First-principles data

cubic ordered Ga₀.₈₇₅Al₀.₁₂₅As (F4̄3m), Nb_Al, alloy with ordered site occupancies
functional: DD-RSH-CAM
distance from the Nb atom to its nearest neighbour, As (charge +1): 2.50 Å
displacement of the Nb atom from the lattice site (charge +1): 0.07 Å
distance from the Nb atom to its nearest neighbour, As (charge 0): 2.52 Å
displacement of the Nb atom from the lattice site (charge 0): 0.03 Å